DFT results

r²SCAN+rVV10 gives La₄SiTe₃ (space group I4/mmm) a ρ of 6.08 g/cc, an E_hull (compound itself excluded from the hull) of 27 meV per atom, a cohesive energy of 5.28 eV/atom and a density of states at the Fermi energy of 0.44 per eV per atom. HSE06 predicts that KMgSb (space group P63/mmc) has a theoretical Eg of 1.71 eV.